DFT results

compound, symmetry, case, method, calculated lowest direct band-gap energy E_dir [eV]
tetragonal C₄Si₃Ti, No. 115, +2.4% uniaxial strain along [001], rSCAN, 1.653
trigonal ordered Cd₀.₆₂₅Hg₀.₁₂₅Zn₀.₂₅Se, No. 156, -2% uniaxial strain along [0001], PBE, 0.227